First-principles data

Within PET-OMAD-S (machine-learned potential), Ga2NP (space group Pmc21, No. 26) is found to have a mean atomic volume of 15.3 Å^3/atom.
Zn substituting for In in Y3Ru2In (space group P4/mmm) (1 in 4) was studied in DFT-HSE06, where its substitution energy E_sub equals 0.54 eV.
The (110) surface of FeCo2Ni2 (space group I4mm) (5.2 Å film) was studied in DFT-HSE06, where its D(E) averaged from about 0.2 eV below to about 0.2 eV above E_F equals 0.188 states/eV per atom, its DOS spin polarization near E_F equals 10.95 % and its largest atomic spin magnetic moment equals 3.341 μ_B.
Within rev-vdW-DF2, AuGaBrI3 (space group P1) is found to have a mean atomic volume of 36.7 Å^3/atom.
An As_{Ge} center (site 1 of 2) in Y8Ge5Sn (space group I-4, No. 82) (1 out of 10) was studied in DFT-HSE06, where its substitution energy E_sub equals -0.97 eV.
the (010) Sc3Ru2Co surface (space group Cmmm, No. 65) (6.6 Å thick) was studied in DFT-PBEsol, where its workfunction equals 4.38 eV.
Within SevenNet-l3i5 (machine-learned potential), a neutral Mn-on-W antisite in WMnFeAl (space group F-43m) (32-atom cell, from the pure elements) is found to have a defect formation enthalpy ΔH_f of 0.55 eV.
Within DFT-HSE06, the (010) IrSbS surface (space group Pca21, No. 29) (18.1 Å thick) is found to have an E_surf of 1.71 J m-2.
The (100) surface of VBiO3 (space group Pnma) (5.6 Å film) was studied in r²SCAN+rVV10, where its total magnetic moment per atom equals 0.20 μB/atom.
Ba3Ta2TiO9 (space group P-3m1) was studied in DFT-PBEsol, where its D(E) averaged from about 0.4 eV below to about 0.4 eV above E_F equals 0.231 states/eV per atom.
Within DFT-HSE06, Cl substituting for O in Y5Ge3O (space group P63/mcm) (1 in 4) is found to have a D(E) averaged from about 0.4 eV below to about 0.4 eV above E_F of 0.393 states/eV per atom.
Within DFT-PBEsol, a neutral P vacancy (site 1 of 4) in PbP2O6 (space group P21/c) (72-atom cell) (remark: doubtful) is found to have a calculated max. energy gap near E_F of 1.816 eV.